Compound	System	Method	Remark	Energy of the atom in the third layer under a dimer row relative to the ninth layer [eV]
Cl-covered Ge(001)-2×1	neutral Se atom on Ge's site, 1.28 nm² cell	RPBE//r2SCAN+rVV10	r2SCAN+rVV10 missed its lab check; includes a rearrangement of the surface	-0.65